Formula  Space group  Case  Functional  Remark  Surface formation energy [J/m^2]
Ga12 La3 O48 Sb1 Sc7 Y9 (21-31) surface  R3, rhombohedral  -  DFT-r2SCAN  may be polar  1.6
Na5Mn2AlF12  P-1  (112) surface  r2SCAN+U  -  0.5
C1 Er1 Fe1 (103) surface  P42/mmc, tetragonal  -  DFT-r2SCAN  -  1.8
Ag2 Cd3 I18 Mg5 (001) surface  C2, monoclinic  -  r2SCAN+rVV10  -  0.1
τ-manganese aluminum (100) surface  -  -  DFT-r2SCAN  -  1.9
La2 Pb1 Te4 (112) surface  I-42d, tetragonal  -  r2SCAN+rVV10  -  0.5
Al1 Ni1 Si1 (110) surface  F-43m, cubic  spin-restricted  DFT-r2SCAN  -  1.8
A15 Mo3Ge (211) surface  -  -  DFT-PBEsol  -  2.7